Calculated properties

Compound & Space group & Functional & Maximum longitudinal piezoelectric stress coefficient e [C/m2] & Maximum longitudinal piezoelectric strain coefficient d [pC/N] & Maximum longitudinal piezoelectric voltage coefficient [mV m/N] & Maximum shear piezoelectric coefficient over all crystal orientations [pC/N] & Hydrostatic piezoelectric coefficient d$_{h}$ [pC/N] & max. k_t² [%] \\
\hline
ZnNaAsO$_{4}$ & I$\bar{4}$ & DFT (PBEsol) & 0.62 & 18.4 & 223.2 & 75.6 & 0.0 & 8.4 \\